Computed values

GaAs, doped with 10^19.15 cm⁻³ Be, grown at 1000 °C with anion share 0.3 was studied in r2SCAN (remark: in holes, at the solubility limit), where its log10 of the doping limit per cubic centimeter equals 20.51.
Within r2SCAN, beryllium-doped BP with a dopant concentration of 10^18.78 cm⁻³, annealed at 700 °C after growth at 900 °C, an anion share of 0.5 and a hydrogen partial pressure of 10^−1 bar (remark: in holes, at the solubility limit) is found to have a log10 of the doping limit per cubic centimeter of 18.38.